First-principles data

Compound & Symmetry & Method & Total magnetic moment per atom [μB/atom] \\
\hline
Y7N6F2 & R-3m & r²SCAN+rVV10 & 0.00 \\
GaZrSe$_{3}$ & P$\bar{3}$m1 & r²SCAN+rVV10 & 0.00 \\